First-principles data

Mo2CGe [R3m] was studied in HSE12, where its density of states within about 0.2 eV of the Fermi level equals 0.416 states/eV per atom and its mean Fermi velocity equals 5.974 10⁵ m/s.
Mg3VO4 [P2/c] (-3.6% biaxial strain in the (100) plane) was studied in r²SCAN0, where its calculated band gap equals 5.1 eV.
Within DSH, NiAu2F8 (nickel gold fluoride) [C2/m] is found to have a net magnetic moment of 0.2 μB/atom.
When ZnTe (sphalerite, F-43m) at ambient pressure is measured, the band gap is 2.25 eV (at Γ). Within DD-r²SCANH, ZnTe [F-43m] (at 2 GPa) is found to have a calculated smallest direct gap of 2.704 eV.
intermetallic Ni2PtPd [P4/mmm] was studied in SOGGA (remark: without LO-TO splitting), where its highest zone-center phonon frequency equals 261 cm-1.
YSc2InN4 (yttrium scandium indium nitride) [P4mm] (+1.5% biaxial strain in the (001) plane) was studied in GW (G0W0@r²SCAN), where its calculated band gap equals 1.4 eV.
PtIn2 [Fm-3m] (+3% shear strain between [110] and [001]) was studied in HSE, where its calculated band gap equals 0.0 eV.
Within r²SCAN, intermetallic RuSn2 [I4/mcm] (+2% biaxial strain in the (110) plane, other dimensions held) is found to have a mean distance to the nearest neighbour of 2.817 Å, a shortest distance from Sn to its first shell of neighbours of 2.807 Å and a longest distance from Sn to its first shell of neighbours of 3.626 Å.
In experiments on HfSe2 (P-3m1), the electron mobility is 1.589 cm²/(V s) (single crystal, Hall mobility, n-type, iodine-transported crystal, Hall effect). Within PBEsol on HSE06 bands with spin–orbit coupling, 1T-HfSe2 [P-3m1] (at 3 GPa) is found to have an electron mobility at 300 K (mean over directions) of 53.51 cm²/(V s), an electron mobility at 300 K (in the basal plane) of 64.33 cm²/(V s), an electron mobility at 300 K (along c) of 31.88 cm²/(V s), a hole mobility at 300 K (mean over directions) of 105.3 cm²/(V s), a hole mobility at 300 K (in the basal plane) of 69.22 cm²/(V s) and a hole mobility at 300 K (along c) of 177.5 cm²/(V s).
Within TASK, Zn2BeSTe2 [P63mc] is found to have a mean electron effective mass of 0.24 m_e.
TiMo2Pt2Al3 [P4mm] was studied in WC, where its density of states within about 0.2 eV of the Fermi level equals 0.553 states/eV per atom.
Ta2VC (tantalum vanadium carbide) [P63/mmc] was studied in PET-OMat-S (machine-learned potential), where its elastic constant C11 equals 242.6 GPa, its elastic constant C12 equals 265.6 GPa, its elastic constant C13 equals 113.0 GPa, its elastic constant C33 equals 326.0 GPa and its elastic constant C44 equals 27.15 GPa.
Within HISS, gold(I) nitride (Au3N) [Pm-3m] is found to have an elastic constant C44 of 18.23 GPa, a Poisson's ratio (Hill average) of 0.375, a longitudinal speed of sound in a polycrystal of 3.483 km/s, a transverse speed of sound in a polycrystal of 1.560 km/s and an elastic Debye temperature of 195.1 K.
Within HSE, intermetallic Ta3W4Ti [Pmm2] is found to have a calculated band gap of 0.0 eV.
yttrium fluoroselenide (YSeF) [P63/mmc] was studied in r²SCAN, where its formation energy equals -3.2 eV/atom.
Li2HOCl [P4mm] was studied in rVV10, where its shear modulus (Hill average) equals 15.50 GPa, its Young's modulus (Hill average) equals 39.91 GPa, its elastic constant C11 equals 61.28 GPa, its elastic constant C12 equals 47.88 GPa and its elastic constant C13 equals 23.10 GPa.